Computed values

- RaPdO<sub>3</sub> (space group P6<sub>3</sub>mc): PET-MAD-S 1.6 (machine-learned potential) bulk modulus 74 GPa
- LiYSeTe (space group P3m1): PET-MAD-S 1.6 (machine-learned potential) bulk modulus 35 GPa
- TaNi<sub>4</sub>Ga (space group F-43m): PET-OMat-S (machine-learned potential) bulk modulus 197 GPa
- Mg<sub>2</sub>CdPt<sub>3</sub>Zn<sub>2</sub> (space group Immm): HSE06 bulk modulus 125 GPa
- Cu2CdSnTe2S2 (space group Fmm2): PET-OMat-S (machine-learned potential) bulk modulus 51 GPa
- Ta<sub>2</sub>Ru<sub>3</sub>Al (space group P4/mmm): GGA-PBEsol bulk modulus 254 GPa
- Pd<sub>5</sub>Al<sub>3</sub> (space group Cmmm): GGA-PBEsol bulk modulus 181 GPa
- In<sub>2</sub>Al<sub>2</sub>PBi<sub>3</sub> (space group R3m): PET-OMAD-S (machine-learned potential) bulk modulus 42 GPa